Simulation summary

O* on clean W(110), areal density of adsorbates: 0.88 nm⁻² / RPBE / shortest bond from adsorbate O to surface W: 2.06 Å